tetragonal Ba2CoLiN (P4/mmm) (on the lattice of Ba2CoAgN) was studied in r²SCAN+rVV10, where its calculated band gap equals 0.00 eV.
BaMg2Si2O7 (C2/c) (+2% uniaxial strain along [100]) was studied in hybrid DFT (HSE06), where its calculated band gap equals 6.38 eV.
Within r²SCAN+D3(BJ), C6H4N2O (P21/c) is found to have a calculated band gap of 2.67 eV.
Within hybrid DFT (HSE06), Ta6Ni7 (R-3m) is found to have a calculated band gap of 0.00 eV.
Within rMS-RPBEl, orthorhombic Pb3SnSeTe2S (Pmm2) (-0.8% biaxial strain in the (001) plane) (remark: doubtful: the gap is so narrow that the bands may be crossed or inverted) is found to have a calculated band gap of 0.07 eV.
Within hybrid DFT (HSE06), orthorhombic V5Ge (Cmmm) is found to have a calculated band gap of 0.00 eV.
C10H12O8 (P-1) (at 1 GPa) was studied in DFT (r2SCAN), where its calculated band gap equals 3.30 eV.
Within DFT-PBEsol, La6P3As2Bi (C2/m) is found to have a calculated band gap of 0.00 eV.
cubic Sr2Au6Sn (Fm-3m) was studied in hybrid DFT (HSE06), where its calculated band gap equals 0.00 eV.
Within evGW@r²SCAN, trigonal LaNaSeSO8 (P3m1) is found to have a calculated band gap of 8.69 eV.
Within PBEsol0, triclinic ordered InAl0.5Ga0.5Se3 (P1) (+2.25% uniaxial strain along [001], other dimensions held) is found to have a calculated band gap of 2.53 eV.
Within PBEsol0, trigonal CdZn5Se4Te2 (P31m) (-0.8% biaxial strain in the (0001) plane) is found to have a calculated band gap of 2.35 eV.
Cd3S2Te (Cc) was studied in TASK, where its calculated band gap equals 2.12 eV.
rhombohedral PAt3 (R-3) (+1.5% biaxial strain in the (0001) plane, other dimensions held) was studied in DFT-PBEsol, where its calculated band gap equals 1.35 eV.
Within evGW@r²SCAN, orthorhombic In6P4SbAs (C222) is found to have a calculated band gap of 0.70 eV.
orthorhombic TaCo (Pmma) (on the lattice of TaIr) was studied in hybrid DFT (HSE06), where its calculated band gap equals 0.00 eV.
orthorhombic Ta4Mo3Ir (Pmmm) (+2.4% biaxial strain in the (001) plane, other dimensions held) was studied in hybrid DFT (HSE06), where its calculated band gap equals 0.00 eV.
hexagonal Hf3IrPdIn3 (P-6) was studied in BEEF-vdW, where its calculated band gap equals 0.00 eV.
rhombohedral ZnAl4As4Te (R3m) was studied in r²SCAN0, where its calculated band gap equals 2.77 eV.
tetragonal CdTaNi2 (P4/mmm) was studied in DFT-PBEsol, where its calculated band gap equals 0.00 eV.
orthorhombic NiTe5 (Cmmm) was studied in DFT (LDA), where its calculated band gap equals 0.00 eV.
Within hybrid DFT (HSE06), monoclinic C2H2Cl4 (P21/c) is found to have a calculated band gap of 6.71 eV.
Within TM, monoclinic NbWSe5 (P21/m) (+2.4% biaxial strain in the (100) plane, other dimensions held) is found to have a calculated band gap of 0.00 eV.
tetragonal HgCr2O4 (I41/amd) (-3% biaxial strain in the (100) plane) was studied in HISS, where its calculated band gap equals 3.63 eV.